Calculated properties

Q: What does r2SCAN meta-GGA give for EuPt4Hg [F-43m, cubic]?
A: The field gradient Vzz (Pt) is -21.4 ×10²¹ V/m² and the field gradient's asymmetry (Pt) is 0.01.

Task: estimate the HSE06 hybrid DFT result for the sulfur vacancy in CuGa2AsS2 [I-4m2, tetragonal].
Answer: transition level above valence band (0/-1) 0.54 eV, transition level below conduction band (0/-1) 0.62 eV, transition level above valence band (-1/-2) 1.12 eV and transition level below conduction band (-1/-2) 0.04 eV

Q: What does r2SCAN meta-GGA give for BaAg2Au [R3m, rhombohedral]?
A: The quadrupole coupling size (Au) is 301 MHz and the highest NQR line (Au) is 150 MHz.

Q: What does HSE06 + spin-orbit coupling give for ordered ZnTe0.2Se0.8 [I-4m2, tetragonal]?
A: The undoped Seebeck coefficient (900 K) is -728 μV/K.

Q: What does r2SCAN+rVV10 give for the HgI2/In2Se3-oct vdW heterojunction?
A: The interface dipole is -0.067 eV.

Q: What does r2SCAN meta-GGA give for amorphous Al0.9Hf0.1O1.55 on monolayer WS2 (remark: a learned potential made the glass; this method failed its lab check)?
A: The insulator density is 3.883 g/cm³ and the insulator's optical permittivity is 2.891.

Q: What does r2SCAN with HSE06 band edges give for silver-site holmium in Ag2GaBO4 [I-4, tetragonal] (site 2a at 0 0 0, in equilibrium with the phases into which the crystal would decompose) (remark: further charges may be stable)?
A: The formation energy with Fermi level at valence band top (charge +2) is -0.46 eV.

Task: estimate the HSE06 hybrid DFT result for Cs3NdBi2Te6 [C2/m] (remark: 4f levels left out).
Answer: calculated band gap with spin-orbit coupling 1.58 eV and calculated least direct gap with spin-orbit coupling 1.72 eV

Q: What does r2SCAN meta-GGA give for the 193Ir Mössbauer spectrum of NpIrAl4Si2 [P4/mmm, tetragonal]?
A: The quadrupole splitting (Ir) is 1.76 mm/s, the field gradient Vzz (Ir) is 11.3 ×10²¹ V/m² and the field gradient's asymmetry (Ir) is 0.23.

Q: What does r2SCAN + spin-orbit coupling give for Y2Fe5B4 [Fmmm, orthorhombic]?
A: The orbital moments (spins along c, Y) is 0.000 μB and the orbital moments (spins along a, Y) is -0.002 μB.

Q: What does r2SCAN meta-GGA give for V14MoRu [P4/mmm, tetragonal]?
A: The universal anisotropy index is 0.97.

Task: estimate the r2SCAN + spin-orbit coupling result for hole transport in hafnium silicon selenide [P4/nmm, tetragonal] (remark: The undoped crystal's own electrons and holes change the coefficient by 10 μV/K or more up to 10²¹ per cm³ at 300 K, up to 10²¹ at 600 K and up to 10²¹ at 900 K, and the second set's often at heavier doping and lower temperature too. Those values, of which some even have their sign reversed, hang on the overlap, and on giving electrons and holes the same relaxation time. r2SCAN can close a real gap. HSE06 gives these bands no gap).
Answer: Seebeck coefficient at 300 K (doping 1e+20 per cm³) -4 μV/K and Seebeck coefficient at 300 K (doping 1e+21 per cm³) -4 μV/K

Task: estimate the r2SCAN meta-GGA result for LiTaTeO6 [R3, rhombohedral].
Answer: rms displacement at 298 K (O, c) 0.078 Å and rms displacement at 298 K (O, perpendicular to c) 0.074 Å

Task: estimate the HSE06 hybrid DFT result for Ca16Si17N34 [F-43m, cubic].
Answer: sizes of the largest moments within atomic spheres (N) 0.20 μB

Q: What does r2SCAN + spin-orbit coupling give for Fe5Al2 [R-3m, rhombohedral]?
A: The orbital moments (spins along c, Al) is -0.002 μB and the orbital moments (spins along a, Al) is -0.002 μB.

Task: estimate the r2SCAN + spin-orbit coupling result for La2Mn2Ni15 [R-3m, rhombohedral].
Answer: magnetic anisotropy constant 0.39 MJ/m³, magnetic anisotropy energy 0.036 meV per magnetic atom, magnetic anisotropy field 1.4 T, magnetic hardness parameter 1.01 and bound on the energy product 96 kJ/m³

Q: What does r2SCAN with HSE06 band edges give for Cr on Sb's site in Bi3SbO7 [P-1] (site 1a at 0 0 0, in the growth that favours it most)?
A: The formation energy with Fermi level in mid gap is 0.68 eV.

Q: What does r2SCAN meta-GGA give for the 197Au Mössbauer spectrum of DyAuGe [P6_3mc, hexagonal]?
A: The quadrupole splitting (Au) is 1.94 mm/s, the field gradient Vzz (Au) is 18.3 ×10²¹ V/m² and the field gradient's asymmetry (Au) is 0.00.

Q: What does r2SCAN + spin-orbit coupling give for WCrMn [Imma, orthorhombic]?
A: The magnetic anisotropy constant is 7.46 MJ/m³ and the magnetic anisotropy energy is 1.2 meV per magnetic atom.

Task: estimate the r2SCAN meta-GGA result for La2Ir2Pt2P3 [I-4m2, tetragonal].
Answer: quadrupole coupling size (Ir) 252 MHz and highest NQR line (Ir) 127 MHz

Q: What does r2SCAN meta-GGA give for Ir2InSi2 [I4/mmm]?
A: The field gradient Vzz (Ir) is -24.7 ×10²¹ V/m², the field gradient's asymmetry (Ir) is 0.00, the quadrupole coupling size (Ir) is 487 MHz and the highest NQR line (Ir) is 243 MHz.

Q: What does r2SCAN + spin-orbit coupling give for V3NiAu [I4mm, tetragonal]?
A: The magnetic anisotropy constant is 0.80 MJ/m³ and the magnetic anisotropy energy is 0.17 meV per magnetic atom.

Task: estimate the r2SCAN with HSE06 band edges result for tantalum-site tungsten in NaTa3O8 [Ibam, orthorhombic] (site 8j at 0.24 0.26 0, in the growth that favours it most).
Answer: formation energy with Fermi level in mid gap -0.51 eV

Task: estimate the r2SCAN+rVV10 result for the 193Ir Mössbauer spectrum of Ba2IrCuN [P4/mmm, tetragonal].
Answer: quadrupole splitting (Ir) -9.26 mm/s, field gradient Vzz (Ir) -60.0 ×10²¹ V/m² and field gradient's asymmetry (Ir) 0.00

Q: What does r2SCAN+rVV10 give for Rb2Nd2US6 [C2/m] (remark: 4f levels left out)?
A: The formation energy with spin-orbit coupling is -2.026 eV/atom.

Task: estimate the r2SCAN + spin-orbit coupling result for ScMn3B2 [P6/mmm, hexagonal].
Answer: orbital moments (spins along c, Sc) 0.003 μB, orbital moments (spins along c, Mn) 0.013 μB, orbital moments (spins along a, Sc) 0.000 μB and orbital moments (spins along a, Mn) 0.010 μB

Task: estimate the r2SCAN + spin-orbit coupling result for KVAsI6 [P312, trigonal].
Answer: orbital moments (spins along [0.04 0 1], V) 0.016 μB, orbital moments (spins along [0.04 0 1], I) 0.004 μB and orbital moments (spins along [120], I) 0.004 μB

Q: What does HSE06 hybrid DFT give for lanthanum-site calcium next to lanthanum-site calcium in rhombohedral lanthanum aluminate?
A: The metastable transition level above valence band (-1/-2) is 0.49 eV and the metastable transition level below conduction band (-1/-2) is 4.97 eV.

Q: What does r2SCAN meta-GGA give for the 197Au Mössbauer spectrum of La2Ag3AuZn4 [P-4m2, tetragonal]?
A: The quadrupole splitting (Au) is 0.92 mm/s, the field gradient Vzz (Au) is 8.65 ×10²¹ V/m² and the field gradient's asymmetry (Au) is 0.00.

Task: estimate the HSE06 + spin-orbit coupling result for n-type conduction in Ba2AlTe4 [P2_1/m, monoclinic].
Answer: Seebeck coefficient at 600 K (doping 1e+18 per cm³) 0 μV/K and Seebeck coefficient at 600 K (doping 1e+19 per cm³) 0 μV/K

Task: estimate the r2SCAN+rVV10 result for 1L arsenene on an Ir(110) electrode (remark: the sheet didn't stay whole).
Answer: change of vacuum level on adding the sheet -0.414 eV

Q: What does r2SCAN with HSE06's shift give for non-crystalline Sb5Te23Se72 (at.%)?
A: The calculated Tauc gap is 1.191 eV and the refractive index at 1550 nm is 3.017.